Computed values

Hf0.5Zr0.5O2 in the tetragonal P42/nmc structure with Ta replacing 3.12% of the cations and N replacing 1.56% of the anions (cell and ions relaxed to zero stress, single Zr16Hf15TaO63N SQS cell) was studied in r2SCAN+rVV10 (remark: not checked against measurements), where its ε∞ (mean) equals 5.01.